formula & space group & case & theory & remark & result & expt. \\
\hline
Zr₂SSe₃ & Cm, monoclinic & neutral Se-on-S antisite, 36-atom cell & r2SCAN+D3(BJ) & - & mean outward shift of the defect site's first shell of neighbours 0.029 Å; largest shift of a host atom 0.029 Å & - \\
Gd₂O₃ & R-3c, rhombohedral & (0001) surface, 5.0 Å film & DFT (PBEsol) & - & ionization energy 3.16 eV & - \\
CoAl₂ & P-3m1, trigonal & (11-20) surface, 6.9 Å film & DFT (PBEsol) & - & surface energy 1.77 J/m2 & - \\
HfZrO4 & Cmmm & (010) surface, 10.4 Å film & WC & - & electron affinity 4.05 eV & - \\
MnS & R-3m, rhombohedral & - & LAK & - & calculated widest gap near the Fermi level 2.157 eV; calculated gap between filled and empty levels 2.157 eV & - \\
zinc-blende ZnS & F-43m & (110) surface, 5.7 Å film & HSE06+D3(BJ) & - & calculated smallest direct gap 3.679 eV & bulk ZnS (sphalerite, F-43m): band gap = 3.6 eV (at Γ) \\
TiPt3 & - & (111) film, about 9 Å thick, with Ni for the outermost Pt & rVV10 & - & density of states within about 0.2 eV of the Fermi level 0.662 states/eV per atom & - \\
LaZnPO & Pmmn, orthorhombic & neutral missing P atom, under +0.5% of biaxial strain in the (100) plane (on the ordered crystal's own axes), 32-atom cell, from the pure elements & DFT (PBE) & - & defect formation energy 2.21 eV & - \\
NiAl₃ & P2₁/m, monoclinic & (010) surface, 4.3 Å film & r2SCAN meta-GGA & doubtful: it includes the strain energy of another functional's geometry & surface energy 1.40 J/m2 & - \\
marcasite-type CoTe₂ & - & (010) surface, 12.6 Å film & DFT (PBEsol) & - & work function 4.83 eV & - \\
Sn₃ZnO₄ & I4mm, tetragonal & - & DFT-LDA & - & calculated smallest direct gap 1.879 eV & - \\
NaLi₂N₃C₃O₃ & Cm, monoclinic & - & DFT (PBE) & - & mean distance from Na to its 6 nearest neighbours 2.464 Å; mean distance from Li to its 6 nearest neighbours 2.306 Å & - \\